First-principles data

Crystal; Symmetry; Theory; Average volume per atom [Å³/atom]
Zr2As2Te; Immm; DFT (PBEsol); 25